DFT results

Q: What does GGA-PBEsol give for polar orthorhombic (Pca21) Hf0.75Zr0.25O2 (stress-free, one quasi-random Hf24Zr8O64 cell, uniform polarization reversal with the polar and spacer layers swapping roles) (remark: the same calculation in r2SCAN+rVV10 missed its lab check; another path to the same state is lower; real films switch at far lower fields)?
A: The intrinsic coercive field from the maximum slope of the switching path, forward is 16.9 MV/cm and the intrinsic coercive field from the maximum slope of the switching path, backward is 16.8 MV/cm.